Formula	Symmetry	Theory	Remark	Result
Ba2Ca2Bi2Se	I4/mmm	HSE06	-	electronic permittivity 9.53; refractive index 3.09; birefringence 0.166; reflectance below the gap 0.261; electronic polarisability 46.6 Å³ per formula unit
Al₂Bi₂SrO₇	R32	HSE06	-	electronic permittivity 3.30; refractive index 1.82; birefringence 0.138; reflectance below the gap 0.084; electronic polarisability 20.6 Å³ per formula unit
Bi3SbTe6	P21/m	r2SCAN and r2SCAN+rVV10	-	electronic permittivity 20.9; ionic permittivity 38.2; refractive index 4.57; birefringence 1.052; reflectance below the gap 0.411; electronic polarisability 73.8 Å³ per formula unit
C₁₂H₁₆K₂N₁₂O₁₆Zn	C2/m	HSE06	-	electronic permittivity 2.58; refractive index 1.61; birefringence 0.277; reflectance below the gap 0.054; electronic polarisability 45.8 Å³ per formula unit
Bi₄Ca₁₂PN₃	Im3̄m	r2SCAN and r2SCAN+rVV10	-	electronic permittivity 10.4; ionic permittivity 18.2; refractive index 3.23; birefringence 0.000; reflectance below the gap 0.278; electronic polarisability 90.1 Å³ per formula unit
KH₇C₃O₃	C2/m	r2SCAN and r2SCAN+rVV10	-	electronic permittivity 2.51; ionic permittivity 1.84; refractive index 1.58; birefringence 0.021; reflectance below the gap 0.051; electronic polarisability 9.53 Å³ per formula unit
TlAgI2	I4/mcm	r2SCAN and r2SCAN+rVV10	-	electronic permittivity 6.13; ionic permittivity 10.9; refractive index 2.48; birefringence 0.064; reflectance below the gap 0.180; electronic polarisability 19.8 Å³ per formula unit
V₂SrO₆	C2/c	HSE06	-	electronic permittivity 2.98; refractive index 1.73; birefringence 0.163; reflectance below the gap 0.071; electronic polarisability 15.1 Å³ per formula unit
Al₂Zn₃Te₆	R3	r2SCAN and r2SCAN+rVV10	-	electronic permittivity 7.38; ionic permittivity 2.50; refractive index 2.72; birefringence 0.042; reflectance below the gap 0.213; electronic polarisability 53.2 Å³ per formula unit
Bi₂Ca₄Te	I4̄2d	HSE06	-	electronic permittivity 9.49; refractive index 3.08; birefringence 0.013; reflectance below the gap 0.260; electronic polarisability 38.4 Å³ per formula unit
NaBa3TaO6	R-3c	HSE06	-	electronic permittivity 3.67; refractive index 1.92; birefringence 0.058; reflectance below the gap 0.099; electronic polarisability 20.5 Å³ per formula unit
WCdBa₂O₆	C2/m	HSE06	-	electronic permittivity 4.23; refractive index 2.06; birefringence 0.007; reflectance below the gap 0.119; electronic polarisability 18.1 Å³ per formula unit
SrCaMgBi2	Cmc21	r2SCAN and r2SCAN+rVV10	-	electronic permittivity 10.7; ionic permittivity 7.54; refractive index 3.27; birefringence 0.030; reflectance below the gap 0.282; electronic polarisability 29.7 Å³ per formula unit
EuH₂	Pnma	r2SCAN and HSE06	-	electronic permittivity 5.30; ionic permittivity 4.98; refractive index 2.30; birefringence 0.091; reflectance below the gap 0.156; electronic polarisability 5.64 Å³ per formula unit
BaNi2V2O8	R-3	PBEsol+U	-	electronic permittivity 4.53; ionic permittivity 7.15; refractive index 2.13; birefringence 0.061; reflectance below the gap 0.130; electronic polarisability 21.0 Å³ per formula unit
HgMg₃S₄	Pmn2₁	r2SCAN	-	electronic permittivity 4.52; ionic permittivity 3.79; refractive index 2.13; birefringence 0.028; reflectance below the gap 0.130; electronic polarisability 24.2 Å³ per formula unit
Cu₂SrF₈	I422	r2SCAN	has imaginary modes	electronic permittivity 2.46; refractive index 1.57; birefringence 0.069; reflectance below the gap 0.049; electronic polarisability 12.5 Å³ per formula unit; highest polar longitudinal frequency 714 cm-1
Tl2Cr2O7	P-1	HSE06	-	electronic permittivity 3.96; refractive index 1.99; birefringence 0.149; reflectance below the gap 0.110; electronic polarisability 21.9 Å³ per formula unit
Ga₄CaBaO₈	P3̄1m	r2SCAN	-	electronic permittivity 3.36; refractive index 1.83; birefringence 0.060; reflectance below the gap 0.086; electronic polarisability 20.1 Å³ per formula unit; highest polar longitudinal frequency 884 cm-1
VBO₄	I4̄	r2SCAN	-	electronic permittivity 3.43; ionic permittivity 3.94; refractive index 1.85; birefringence 0.011; reflectance below the gap 0.089; electronic polarisability 8.97 Å³ per formula unit
V₄CaO₉	P4/n	PBEsol+U	-	electronic permittivity 4.24; ionic permittivity 4.02; refractive index 2.06; birefringence 0.031; reflectance below the gap 0.120; electronic polarisability 21.3 Å³ per formula unit
MgSiTeO6	P-31c	HSE06	-	electronic permittivity 3.24; refractive index 1.80; birefringence 0.176; reflectance below the gap 0.082; electronic polarisability 9.42 Å³ per formula unit
pyrochlore In₂Pt₂O₇	-	r2SCAN	-	electronic permittivity 6.79; ionic permittivity 6.32; refractive index 2.61; birefringence 0.000; reflectance below the gap 0.198; electronic polarisability 19.6 Å³ per formula unit
In₃BiS₄	Cc	r2SCAN and r2SCAN+rVV10	-	electronic permittivity 9.55; ionic permittivity 8.00; refractive index 3.09; birefringence 0.063; reflectance below the gap 0.261; electronic polarisability 35.9 Å³ per formula unit